First-principles data

We ran r²SCAN on the Sc-Pd-Au compound ScPd₅Au₂ (Pbam) and found that its mean Bader charge on scandium atoms is 1.70 e, its mean Bader charge on palladium atoms is -0.18 e and its mean Bader charge on gold atoms is -0.39 e.
We ran r²SCAN on Sc2Cu3Ag (P4mm) and found that its elastic shear modulus is 43.7 GPa, its elastic modulus (E) is 115 GPa, its Poisson coefficient is 0.32, its density is 6.81 g cm⁻³, its modulus of hydrostatic compression is 108 GPa and its universal anisotropy index A^U is 1.4.
We ran r²SCAN on the calcium platinum zinc germanide Ca₂PtZn₃Ge₄ (P-4m2) and found that its electric field gradient Vzz at Ca is 0.41 ×10²¹ V/m², its calcium electric field gradient (EFG) asymmetry parameter is 0.78, its size of the Ca NMR quadrupolar coupling CQ is 0.404 MHz and its frequency of the uppermost Ca NQR line is 0.081 MHz.
When Rh3SnH (Pm-3m) is calculated with r²SCAN, the electric field gradient Vzz at Rh is -2.27 ×10²¹ V/m², the rhodium electric field gradient (EFG) asymmetry parameter is 0.00, the electric field gradient Vzz at Sn is 0.00 ×10²¹ V/m² and the electric field gradient Vzz at H is 0.00 ×10²¹ V/m².
When Bi2Te3 (C2/m) is calculated with r2SCAN+rVV10, the in-plane effective electron mass m*e,∥ is 0.21 m0, the electron DOS effective mass is 0.46 m0, the effective DOS Nc (T = 300 K) is 7.7e+18 cm^-3, the gap to the next-higher conduction band is 0.55 eV, the effective hole mass is 0.39 m0 and the effective mass of holes within the layers is 0.33 m0. Measurements on Bi2Te3 (R-3m) find a hole mass of 0.21 m_e (300 K).
We ran r²SCAN on the sodium uranium titanium nitride Na₄U₃TiN₈ (C2) and found that its nearest-neighbour Ti–N distance is 2.03 Å, its nearest-neighbour U–N distance is 2.16 Å and its nearest-neighbour Na–N distance is 2.58 Å.
When BaAg2SnTe3Se (P1) is calculated with r2SCAN+rVV10, the electric field gradient Vzz at Ba is 2.21 ×10²¹ V/m², the barium electric field gradient (EFG) asymmetry parameter is 0.80, the size of the Ba NMR quadrupolar coupling CQ is 12.6 MHz, the frequency of the uppermost Ba NQR line is 6.95 MHz, the electric field gradient Vzz at Sn is 2.10 ×10²¹ V/m² and the tin electric field gradient (EFG) asymmetry parameter is 0.69.
We ran r²SCAN on the lithium thallium zinc fluoride Li₃TlZn₄F₁₂ (Im-3) and found that its 6s orbital population per Tl atom (occupied states) is 1.9, its barycentre of the filled part of the Tl 6s band referenced to the valence band edge Ev is -1.85 eV, its 6p orbital population per Tl atom (occupied states) is 0.5, its barycentre of the filled part of the Tl 6p band referenced to the valence band edge Ev is -4.04 eV, its 3d orbital population per Zn atom (occupied states) is 10 and its barycentre of the filled part of the Zn 3d band referenced to the valence band edge Ev is -4.04 eV.